Simulation summary

silanol-terminated alpha-quartz SiO2(0001) (9.7 OH nm⁻², all geminal), ordered monolayer of the aminosilane C10H17NSi (O-H* + R-SiMe2(NMe2) → O-SiMe2R* + HNMe2, R = phenyl), 2-molecule cell, 2.44 molecules/nm² by rev-vdW-DF2 (remark: not checked against measurements) -> SAM formation energy per molecule vs the unfunctionalized surface and gas-phase precursor (negative if exothermic) -0.74 eV, SAM formation energy per area vs the unfunctionalized surface and gas-phase precursor (favorable when negative) -1.8 eV/nm²
PF3 adsorbed on Co/Si-terminated CoSi(100) precovered with 15.4 Si per nm², 1.17 nm² cell by r2SCAN+rVV10//rev-vdW-DF2 (remark: the same calculation in rev-vdW-DF2 missed its lab check on clean surfaces; the slab's lower magnetic state isn't used) -> adsorption energy E_ads (negative = bound) -0.53 eV, adsorption energy penalty vs. the clean surface (positive = weaker binding) 1.69 eV
one In atom on suspended single-layer 1H-MoS2 with a vacancy cluster of one Mo plus three nearest-neighbour S atoms, cut from the top face by r2SCAN+rVV10 (remark: not checked against measurements; leaving the opening costs more) -> out-of-plane diffusion barrier across the sheet from the top side, from the landing site 0.57 eV, through-sheet diffusion barrier from below, starting at the landing site 0.56 eV
Ru (P63/mmc), under a constant hydrostatic tension of 2 GPa, in tension along [2-1-10], other stresses relaxed, stress and strain counted from the hydrostatic state by DFT-r2SCAN -> volumetric strain at a tensile strain of 13.8% 5.9 %, volumetric strain at a tensile strain of 15% 6.0 %
gas-phase dissociation Ti(SiH3)(OMe)3 → Ti(OMe)3 + SiH3 by PBE0-D3(BJ)//ωB97X-D3(BJ) (remark: not checked against measurements) -> bond cleavage energy at 0 K 2.00 eV
reaction of HCl with SiF3–OSi(OH)3 (model compound for SiO2) that cleaves the Si–O linkage in aqueous solution, 3 additional explicit water molecules, 1 M preassociated etchant, associative pathway by ωB97M-V/SMD//B3LYP-D4 (remark: this method missed its lab check) -> complexation free energy at 25 °C (reactant complex minus separated reactants) 15.1 kJ mol⁻¹, Gibbs energy of the first transition state relative to the separated reactants (Si-Cl forms and Si-O forms, 25 °C) 71.5 kJ/mol, ΔG of the first intermediate (adduct) vs. separated reactants at 25 °C 48.4 kJ mol⁻¹, Gibbs free energy of the second intermediate (adduct) relative to the separated reactants at 25 °C 47.2 kJ mol⁻¹, Gibbs free energy of TS3 (Si-O bond cleavage) relative to the separated reactants at 25 °C 69.3 kJ mol⁻¹, product-complex free energy at 25 °C, referenced to the free reactants 57.1 kJ mol⁻¹
amorphous Al2O3 with 7.2 OH per nm², reaction O-H* + WF6 → O-WF5* + HF at a full inhibitor layer of bis(dimethylamino)dimethylsilane (bound by SiMe2(NMe2)2 + H* → SiC4H12N* + C2H7N; 1.8 per nm²), 1.11 nm² cell by HSE06-D3(BJ)//r2SCAN+rVV10 (remark: not checked against measurements; one patch of a glass that a learned potential made; the slab has a lower form; the top may be a constrained point on the way into the layer) -> apparent activation energy relative to the separated reactants 0.06 eV, ΔE‡ shift of the TS level by the inhibitor (inhibited − uninhibited, best site on each) 0.76 eV
CuAl2 (copper dialuminide) (No. 140), S_i migration by r2SCAN+rVV10 on rescaled r2SCAN geometries (remark: not checked against measurements) -> diffusion barrier along [001] without ZPE correction 1.27 eV, energy barrier for [001] diffusion with zero-point vibrational energy from r2SCAN 1.24 eV
amorphous InGaZnO4 with a low mass density of 5.24 g cm⁻³, In atom (bonded to 5 O; 3.60 Å from the defect) at an O vacancy (charge 0; the missing O was bonded to 1 In, 1 Ga and 1 Zn; nearest metals Ga at 1.5 Å, Zn at 1.7 Å, In at 2.3 Å, Zn at 3.0 Å and Zn at 3.2 Å) by DFT-r2SCAN (remark: not checked against measurements; a learned potential made the glass; the structure isn't a minimum in HSE06; with the core hole its sign may differ) -> initial-state chemical shift of the In 1s binding energy from its mean in the defect-free film -0.06 eV, initial-state In 1s core-level binding energy shift relative to the same atom in the defect-free structure -0.02 eV
parallel bilayer of H-MoTe2 in AbA AbA stacking, εxx = εyy = -4%, atomic planes listed from the bottom, A/B/C for anions and a/b/c for cations by rev-vdW-DF2 (remark: not checked against measurements; sensitive to the choice of valence shells) -> energy relative to AbA BcB stacking 77.16 meV per unit cell, d_int (distance between the layers' facing atomic planes) 4.169 Å
gas-phase abstraction from SiH(CH3)3 by atomic hydrogen to form Si(CH3)3 and H2 by PBE0-D3(BJ)//ωB97X-D3(BJ) (remark: the same calculation in ωB97M-V missed its lab check on activation energies; a lower saddle may exist) -> activation enthalpy at 298 K relative to the separated reactants on the doublet surface -4.2 kJ mol⁻¹
amorphous Si3N4 surface with 4.3 F atoms and 4.3 NH groups per nm², reaction RuO4 → RuO4* (with its Ru=O added across a bond of the surface's Si, which opens), 1.16 nm² supercell by r2SCAN+rVV10 (remark: this method missed its lab check on barriers; its edge-sharing tetrahedra may be unusually reactive; one patch of a glass that a learned potential made; the slab has a lower form) -> ETS − EIS, with the adsorbed state as initial state (IS) 0.97 eV, apparent activation energy relative to the separated reactants 0.40 eV